Computed values

Q: What does r²SCAN give for the NbOI2-type monolayer NbOClBr oriented with Cl above and Br below (in a form with the cell's two metals shifted opposite ways, on the polar form's lattice) (remark: not checked against measurements)?
A: The total energy with respect to the polar structure is 9.12 meV per 8-atom cell.

Q: What does GGA-PBEsol give for an NbOI2-type monolayer of TiOF2 (in a form with the cell's two metals shifted opposite ways, on its own relaxed lattice) (remark: not checked against measurements; the polar form is unstable)?
A: The total energy with respect to the polar structure is -37.88 meV per 8-atom cell.